Calculations on V4CN3 in Pm-3m (at 7.5 GPa) with GGA-PBEsol yield a Poisson's ratio (Hill average) of 0.262, a longitudinal speed of sound in a polycrystal of 10.10 km/s, a transverse speed of sound in a polycrystal of 5.732 km/s and an elastic Debye temperature of 936.0 K.